{"compound": "rhombohedral Mn5O8", "space_group": "R-3m", "method": "r2SCAN+U", "OER overpotential [V]": 0.47, "Gibbs free energy change for converting adsorbed OH to adsorbed O [eV]": 1.70, "ΔG_OH* [eV]": 0.59, "abs(ΔG_O* − ΔG_OH* − 1.6 eV) [eV]": 0.10}
{"compound": "double perovskite strontium yttrium ruthenate", "system": "face: (1 1 0)", "method": "r²SCAN", "OER overpotential [V]": 0.59, "Gibbs free energy change for converting adsorbed OH to adsorbed O [eV]": 1.82, "ΔG_OH* [eV]": -0.05}
{"compound": "orthorhombic YFeWO6", "space_group": "Pna2_1", "system": "u: Fe 0 W 0", "method": "r2SCAN+U with 0 eV on Fe and 0 eV on W", "OER overpotential [V]": 0.74, "Gibbs free energy change for converting adsorbed OH to adsorbed O [eV]": 1.97, "ΔG_OH* [eV]": 0.34}
{"compound": "Ni2W3O8", "space_group": "P63mc", "method": "r2SCAN+U", "OER overpotential [V]": 2.88, "Gibbs free energy change for converting adsorbed OH to adsorbed O [eV]": -0.62, "ΔG_OH* [eV]": -1.25, "abs(ΔG_O* − ΔG_OH* − 1.6 eV) [eV]": 2.22}
{"compound": "ilmenite-type manganese metastannate", "method": "r2SCAN+U", "OER overpotential [V]": 0.58, "Gibbs free energy change for converting adsorbed OH to adsorbed O [eV]": 1.81, "ΔG_OH* [eV]": 0.96}
{"compound": "wolframite-type MnMoO4", "space_group": "P2/c", "system": "face: (1 1 0)", "method": "r2SCAN+U", "OER overpotential [V]": 0.96, "Gibbs free energy change for converting adsorbed OH to adsorbed O [eV]": 2.19, "ΔG_OH* [eV]": 1.02}
{"compound": "Sr2CoWO6", "space_group": "P21/c", "method": "r2SCAN+U", "OER overpotential [V]": 0.54, "Gibbs free energy change for converting adsorbed OH to adsorbed O [eV]": 1.76, "ΔG_OH* [eV]": -0.12, "abs(ΔG_O* − ΔG_OH* − 1.6 eV) [eV]": 0.16}
{"compound": "FeTa2O6", "space_group": "P42/mnm", "method": "r2SCAN+U", "OER overpotential [V]": 0.51, "Gibbs free energy change for converting adsorbed OH to adsorbed O [eV]": 1.61, "ΔG_OH* [eV]": 0.05, "abs(ΔG_O* − ΔG_OH* − 1.6 eV) [eV]": 0.01}
{"compound": "monoclinic FeAsO4", "space_group": "P21/c", "method": "r²SCAN", "OER overpotential [V]": 0.75, "Gibbs free energy change for converting adsorbed OH to adsorbed O [eV]": 1.98, "ΔG_OH* [eV]": 1.65, "abs(ΔG_O* − ΔG_OH* − 1.6 eV) [eV]": 0.38}
{"compound": "rhombohedral Cr2Mo3O12 (chromium molybdate)", "space_group": "R-3", "method": "r2SCAN+U", "OER overpotential [V]": 0.47, "Gibbs free energy change for converting adsorbed OH to adsorbed O [eV]": 1.17, "ΔG_OH* [eV]": 1.13, "abs(ΔG_O* − ΔG_OH* − 1.6 eV) [eV]": 0.43}
{"compound": "triclinic NaCrV4O12", "space_group": "P-1", "method": "r2SCAN+U", "OER overpotential [V]": 1.30, "Gibbs free energy change for converting adsorbed OH to adsorbed O [eV]": 2.53, "ΔG_OH* [eV]": 1.60}
{"compound": "ferberite (FeWO4)", "space_group": "P2/c", "method": "r2SCAN+U", "OER overpotential [V]": 1.24, "Gibbs free energy change for converting adsorbed OH to adsorbed O [eV]": 2.47, "ΔG_OH* [eV]": 0.78}